{"compound": "4H-silicon carbide", "system": "phosphorus atom occupying a silicon lattice site neighboring a vanadium atom occupying a silicon lattice site, 4H polytype, charge 0, spin 1, on the quasi-cubic site of Si and the quasi-cubic site of Si, about C1 symmetry, nucleus: Si with 4 C at 1.84 to 1.90 Å, 3.09 Å from the atom with the most spin", "method": "HSE", "Voronoi atomic spin population ρ [electrons]": 0.009, "s contribution to the site's PAW-sphere spin magnetisation [electrons]": 0.004, "p contribution to the site's PAW-sphere spin magnetisation [electrons]": 0.004, "d contribution to the site's PAW-sphere spin magnetisation [electrons]": -0.001}
{"compound": "monoclinic hafnium dioxide", "space_group": "P21/c", "system": "silicon atom occupying a hafnium lattice site neighboring a tungsten atom occupying a hafnium lattice site, charge -2, spin 1, about C1 symmetry, nucleus: Si with 3 O at 1.67 to 1.70 Å, part of the defect, 3.66 Å from the atom with the most spin", "method": "r2SCAN on HSE06 geometries", "remark": "may be spin-contaminated", "Voronoi atomic spin population ρ [electrons]": -0.594}
{"compound": "ordered Hf0.5Zr0.5O2", "space_group": "Pc", "system": "magnesium atom occupying a hafnium lattice site neighboring a titanium atom occupying a hafnium lattice site, polar orthorhombic phase, Hf and Zr in alternate (001) planes, charge -1, spin 1/2, about C1 symmetry, nucleus: Hf with 7 O at 2.02 to 2.28 Å, 2.28 Å from the atom with the most spin", "method": "DD-PBE0 on HSE06 geometries", "remark": "this charge is never the stable one", "Voronoi atomic spin population ρ [electrons]": -0.011}
{"compound": "bixbyite indium sesquioxide", "system": "vanadium atom occupying an indium lattice site, charge +1, spin 1/2, on the In site with 6 O at a mean 2.19 Å, about C2 symmetry, nucleus: In with 6 O at 2.13 to 2.26 Å, 3.35 Å from the atom with the most spin, mean of 2 alike", "method": "PBEsol on HSE06 geometries", "Voronoi atomic spin population ρ [electrons]": 0.010}
{"compound": "diamond cubic silicon", "system": "substitutional platinum dopant neighboring a substitutional tellurium dopant, charge +1, spin 1/2, about Cs symmetry, nucleus: Si with 1 Pt at 2.32 Å and 3 Si at 2.33 to 2.41 Å, 2.32 Å from the atom with the most spin, mean of 2 alike", "method": "PBEsol on HSE06 geometries", "Voronoi atomic spin population ρ [electrons]": 0.051}
{"compound": "hafnium orthosilicate (HfSiO4)", "space_group": "I41/amd", "system": "fluorine atom occupying an oxygen lattice site neighboring a fluorine atom occupying an oxygen lattice site, charge +1, spin 1/2, about C2 symmetry, nucleus: Si with 2 O at 1.63 Å and 2 F at 1.79 Å, with the most spin", "method": "PBEsol on HSE06 geometries", "remark": "this charge is never the stable one", "Voronoi atomic spin population ρ [electrons]": 0.526}
{"compound": "α-germanium", "system": "substitutional cadmium dopant, at the measured lattice, charge -1, spin 1/2, about Cs symmetry, nucleus: Ge with 4 Ge at 2.44 to 2.45 Å, 3.92 Å from the atom with the most spin", "method": "HSE", "remark": "probably depends on the cell's size; sensitive to the k-mesh", "Voronoi atomic spin population ρ [electrons]": 0.026, "s contribution to the site's PAW-sphere spin magnetisation [electrons]": 0.001, "p contribution to the site's PAW-sphere spin magnetisation [electrons]": 0.015, "d contribution to the site's PAW-sphere spin magnetisation [electrons]": 0.001}
{"compound": "m-zirconium oxide", "system": "silicon atom occupying a zirconium lattice site neighboring a silicon atom occupying a zirconium lattice site, charge +1, spin 1/2, about C1 symmetry, nucleus: Si with 4 O at 1.64 to 1.66 Å, part of the defect, 2.89 Å from the atom with the most spin", "method": "PBEsol on HSE06 geometries", "Voronoi atomic spin population ρ [electrons]": -0.002}
{"compound": "wurtzite zinc(II) oxide", "space_group": "P63mc", "system": "palladium atom occupying a zinc lattice site, charge +2, spin 1, about C3v symmetry, nucleus: Pd with 5 O at 1.99 to 2.01 Å, part of the defect and with the most spin", "method": "r2SCAN on HSE06 geometries", "Voronoi atomic spin population ρ [electrons]": 0.880}
{"compound": "β-silicon nitride", "space_group": "P63/m", "system": "iridium at an interstitial site, charge 0, spin 1/2, about C1 symmetry, nucleus: Si with 4 N at 1.72 to 1.74 Å, 3.54 Å from the atom with the most spin", "method": "r2SCAN on HSE06 geometries", "Voronoi atomic spin population ρ [electrons]": 0.009}
{"compound": "alpha-aluminium oxide", "system": "carbon atom occupying an aluminum lattice site neighboring an aluminum vacancy, charge +1, spin 3/2, about C1 symmetry, nucleus: C with 3 O at 1.28 to 1.29 Å, part of the defect, 6.88 Å from the atom with the most spin", "method": "r2SCAN on HSE06 geometries", "remark": "a state with opposed spins is lower; the ground state is unsure", "Voronoi atomic spin population ρ [electrons]": -0.001}
{"compound": "magnesia (MgO)", "space_group": "Fm-3m", "system": "silver atom occupying a magnesium lattice site, charge +1, spin 1, about Oh symmetry, nucleus: Ag with 6 O at 2.15 Å, part of the defect and with the most spin", "method": "DD-PBE0 on HSE06 geometries", "Voronoi atomic spin population ρ [electrons]": 0.811}
{"compound": "hexagonal lanthanum(III) oxide", "system": "aluminum atom occupying a lanthanum lattice site neighboring an oxygen vacancy, charge +1, spin 1/2, on the O site with 6 La at a mean 2.73 Å, about Cs symmetry, nucleus: La with 7 O at 2.38 to 2.70 Å, 6.15 Å from the atom with the most spin", "method": "r2SCAN on HSE06 geometries", "Voronoi atomic spin population ρ [electrons]": 0.001}
{"compound": "wurtzite aluminum nitride", "system": "gold atom occupying an aluminum lattice site, charge +2, spin 1, about C3v symmetry, nucleus: Al with 4 N at 1.86 to 1.92 Å, 1.92 Å from the atom with the most spin, mean of 3 alike", "method": "r2SCAN on HSE06 geometries", "Voronoi atomic spin population ρ [electrons]": -0.001}
{"compound": "cubic Y2O3", "space_group": "Ia-3", "system": "Al on Y's site next to interstitial O, charge +1, spin 1/2, on the Y site with 6 O at a mean 2.28 Å, about C1 symmetry, nucleus: Y with 6 O at 2.22 to 2.36 Å, 2.32 Å from the atom with the most spin", "method": "HSE", "remark": "this charge is never the stable one", "Voronoi atomic spin population ρ [electrons]": -0.007, "s contribution to the site's PAW-sphere spin magnetisation [electrons]": -0.001, "p contribution to the site's PAW-sphere spin magnetisation [electrons]": -0.004, "d contribution to the site's PAW-sphere spin magnetisation [electrons]": -0.008}
{"compound": "beta-gallia", "space_group": "C2/m", "system": "lithium atom occupying a gallium lattice site neighboring a titanium atom occupying a gallium lattice site, charge 0, spin 1/2, on the Ga site with 4 O at a mean 1.84 Å and the Ga site with 6 O at a mean 2.00 Å, about C1 symmetry, nucleus: Ga with 6 O at 1.92 to 2.08 Å, 2.01 Å from the atom with the most spin", "method": "PBEsol on HSE06 geometries", "Voronoi atomic spin population ρ [electrons]": -0.005}
{"compound": "zinc blende gallium(III) arsenide", "system": "chromium atom occupying a gallium lattice site, charge -1, spin 2, about Cs symmetry, nucleus: Ga with 4 As at 2.41 to 2.46 Å, 4.07 Å from the atom with the most spin, mean of 2 alike", "method": "PBEsol on HSE06 geometries", "Voronoi atomic spin population ρ [electrons]": 0.019}
{"compound": "quartz (silicon dioxide)", "space_group": "P3221", "system": "carbon atom occupying an oxygen lattice site neighboring copper at an interstitial site, charge +2, spin 1/2, about C1 symmetry, nucleus: Cu with 2 O at 1.86 to 1.89 Å and 1 C at 2.11 Å, part of the defect, 2.11 Å from the atom with the most spin", "method": "HSE", "remark": "may be spin-contaminated", "Voronoi atomic spin population ρ [electrons]": -0.429, "s contribution to the site's PAW-sphere spin magnetisation [electrons]": 0.003, "p contribution to the site's PAW-sphere spin magnetisation [electrons]": 0.015, "d contribution to the site's PAW-sphere spin magnetisation [electrons]": -0.493}